| Crystal | Case | Method | Average Li–O bond length over 3 bonds to the defect Li [Å] | Average Mg–O bond length over 4 bonds to the defect Mg [Å] |
|---|---|---|---|---|
| ZnO (zinc oxide) | magnesium–lithium complex (Mg_Zn–Li_i), charge +1, Cs symmetry | HSE06 at r2SCAN's lattice | 1.911 | 1.971 |